Computed values

We ran r²SCAN+rVV10 on I2MoO2 [C2/c] (at p = 4 GPa) and found that its calculated band gap E_g is 0.00 eV.
We ran GW (G0W0@PBEsol) on ferroelectric lithium tantalate (-0.8% (10-10) biaxial strain) and found that its calculated band gap E_g is 5.56 eV. Experiment gives unstrained LiTaO3 (R3c) a band gap of 4.8 eV.
We ran r2SCAN on NiPt3 [Pmmm] (lattice parameters set to NiCu3 values) and found that its calculated band gap E_g is 0.00 eV.
We ran HSE06 on ordered GeS0.4Se0.4Te0.2 [R3m] and found that its calculated band gap E_g is 0.58 eV.